Simulation summary

- ZrHI$_3$_ads + H_ads → ZrI$_3$_ads + H$_2$_ads on the Al-terminated D023-ZrAl$_3$(110) surface: r2SCAN+rVV10//rev-vdW-DF2 (remark: the same calculation in rev-vdW-DF2 missed its lab check; the saddle is only one stage's, and another may be higher; a lower path, on which other bonds change too, may exist; DFT didn't follow the whole path) activation barrier from the separately adsorbed reactants 1.22 eV
- a-In–Ga–Zn–O with cation ratio In:Ga:Zn = 1:4:1, Zn atom (bonded to 4 O; 3.89 Å from the defect) at an O vacancy (charge +2; the missing O was bonded to 1 In and 2 Ga; nearest metals Ga at 2.6 Å, In at 2.6 Å, Ga at 2.8 Å, Ga at 3.0 Å and Ga at 3.2 Å): LAK on r2SCAN geometries (remark: such values missed their lab check; a learned potential made the glass) quadrupole coupling C_Q of ⁶⁷Zn 29.9 MHz
- the reaction SiHCl3* → SiHCl2* + Cl* on Si-terminated NbSi2(10-12) precovered with 3.9 CH3O per nm², 1.53 nm² cell: harmonic transition-state theory on optB88-vdW//rev-vdW-DF2 (remark: the same calculation in rev-vdW-DF2 missed its lab check on clean surfaces' barriers; it may split as it lands; the path may rise further; only an estimate, as no saddle converged; may be too fast, as any rise to the separated fragments isn't counted) log10 of the forward rate constant in s⁻¹ (200 °C) 7.7, log10 of the forward rate constant in s⁻¹ (300 °C) 8.5, log10 of the forward rate constant in s⁻¹ (400 °C) 9.0
- Al(N(CH3)2)3 adsorbed on Al-terminated RuAl(100) precovered with 3.1 N(CH3)2 per nm², 1.61 nm² cell: rev-vdW-DF2 (remark: the layer rearranges into a higher form than its reference, and a lower one may exist; the search may have missed a lower arrangement of the layer) shortest bond from adsorbate Al to surface Ru 2.65 Å, shortest bond from adsorbate Al to surface Al 2.70 Å, shortest bond from adsorbate N to surface Al 2.01 Å, longest Al-N bond length within the adsorbate 2.01 Å, longest C-N bond length within the adsorbate 1.47 Å